Calculated properties

Formula	Space group	Functional	Result
C4H10BClN2O	P-1	r2SCAN+rVV10	effective mass of holes at 17° to the bc-plane normal 18 m0; effective hole mass 9° away from the [111] direction 39 m0
Cd2Ge3O8	C2/m	DFT-r2SCAN	Cd-site Vzz -6.01 ×10²¹ V/m²; electric field gradient asymmetry η at the cadmium nucleus 0.32
La2(SeO3)3	P-1	DFT-r2SCAN	average La Bader charge 2.30 e; average Se Bader charge 2.06 e; average O Bader charge -1.20 e
Sc5MgZr2	P-1	DFT-r2SCAN	mean Bader basin volume V_Bader of Sc 17.7 Å^3; mean Bader basin volume V_Bader of Mg 17.9 Å^3; mean Bader basin volume V_Bader of Zr 43.2 Å^3
Y2GeWO8	I-4	r2SCAN shifted to the HSE06 gap	refractive index at 589 nm (E ⊥ c) 2.09; refractive index at 589 nm for light polarized along c 2.00
CaCu5Al7	Imm2	DFT-r2SCAN	shear modulus G 77.7 GPa; Young's modulus 188 GPa; Poisson coefficient 0.21; mass per unit volume 4.74 g cm⁻³; K 109 GPa; Ranganathan–Ostoja-Starzewski anisotropy index 0.05
K4CePu3S8	R-3m	r2SCAN+rVV10	electron effective mass in the ab plane 15 m0
CaIrZnSi2	I-4m2	DFT-r2SCAN	Ca-site Vzz -0.48 ×10²¹ V/m²; electric field gradient asymmetry η at the calcium nucleus 0.00; Ca quadrupolar coupling magnitude 0.472 MHz; highest ν_NQR(Ca) 0.101 MHz; Zn-site Vzz 0.70 ×10²¹ V/m²; electric field gradient asymmetry η at the zinc nucleus 0.00
ZnIn2Se2S2	P1	r2SCAN + spin-orbit coupling	spin-orbit split-off energy 0.22 eV; valence-band spin-splitting energy 10 meV; spin-splitting coefficient αVB 0.29 eV Å; spin splitting ΔCB 0.00 meV; conduction-band spin-splitting coefficient α 0.20 eV Å
Y(SeO3)F	P-1	DFT-r2SCAN	effective mass of electrons at an angle of 5° to [111] 0.84 m0; effective mass of electrons at an angle of 20° to [11−1] 3.7 m0; effective mass of electrons at an angle of 16° to [1−10] 9.7 m0
Tl4O3	P2_1/m	r2SCAN+rVV10 shifted to the HSE06 gap	RI at 589 nm (close to the ab-plane normal) 3.46; RI at 589 nm (along b) 3.52; refractive index at 589 nm in a direction 7° from the a axis 3.68
Sc3MoRu4	R-3m	DFT-r2SCAN	shear modulus G 91.1 GPa; Young's modulus 235 GPa; Poisson coefficient 0.29; mass per unit volume 8.32 g cm⁻³; K 185 GPa; Ranganathan–Ostoja-Starzewski anisotropy index 0.26
La2NiIr4Sn3	P-4m2	DFT-r2SCAN	Ni quadrupolar coupling magnitude 1.42 MHz; highest ν_NQR(Ni) 0.710 MHz
Sc2AgSn3	C2/c	DFT-r2SCAN	bare plasma frequency ωpl 2.91 eV; vF,rms 3.72 ×10⁵ m/s; figure of merit ρ0λ 24.5 ×10⁻¹⁶ Ω m²; smallest principal plasma frequency 2.47 eV; maximum plasma frequency 3.14 eV; ρ0λ along the best axis 21.7 ×10⁻¹⁶ Ω m²
SrSbF7	P-1	DFT-r2SCAN	Sr-site Vzz 6.46 ×10²¹ V/m²; electric field gradient asymmetry η at the strontium nucleus 0.25; Sr quadrupolar coupling magnitude 47.6 MHz; highest ν_NQR(Sr) 7.89 MHz; Sb-site Vzz -5.76 ×10²¹ V/m²; electric field gradient asymmetry η at the antimony nucleus 0.16
Sc2Ir4GaSi3	P-4m2	DFT-r2SCAN	bare plasma frequency ωpl 3.85 eV; vF,rms 3.97 ×10⁵ m/s; figure of merit ρ0λ 14.5 ×10⁻¹⁶ Ω m²; smallest principal plasma frequency 3.05 eV; maximum plasma frequency 4.19 eV; ρ0λ along the best axis 12.9 ×10⁻¹⁶ Ω m²
K2PdS8O26	P-1	DFT-r2SCAN	45 component of the elastic stiffness tensor in Voigt notation -0.5 GPa; 46 component of the elastic stiffness tensor in Voigt notation 1.0 GPa; 56 component of the elastic stiffness tensor in Voigt notation 0.6 GPa
FeCo2Zn	P4/mmm	DFT-r2SCAN	magnetization M 1.5 μB/atom
Cu6Zn2Si	C2/m	DFT-r2SCAN	bare plasma frequency ωpl 7.56 eV; vF,rms 10.1 ×10⁵ m/s; figure of merit ρ0λ 9.05 ×10⁻¹⁶ Ω m²; smallest principal plasma frequency 6.67 eV; maximum plasma frequency 8.15 eV; ρ0λ along the best axis 7.93 ×10⁻¹⁶ Ω m²
MoPt2Ge2Si	Pmc2_1	DFT-r2SCAN	reflection dip wavelength λ_dip 550 nm; dip reflectivity R_dip 45 %
C12H24Cl2CuMn2N4O8	P-1	DFT-HSE06	computed direct gap Eg^dir 3.32 eV
LiH2At	Cmcm	r2SCAN+rVV10	average Li Bader charge 0.89 e; average H Bader charge -0.02 e; average At Bader charge -0.86 e
C10H8Cl2Cu2N2	P-1	r2SCAN+rVV10	mean Bader basin volume V_Bader of N 12.5 Å^3; mean Bader basin volume V_Bader of H 6.3 Å^3; mean Bader basin volume V_Bader of Cu 14.2 Å^3; mean Bader basin volume V_Bader of C 10.1 Å^3; mean Bader basin volume V_Bader of Cl 29.9 Å^3
Ag2CoCl4	I-42m	r2SCAN+U+rVV10	ΔHf -0.7 eV atom⁻¹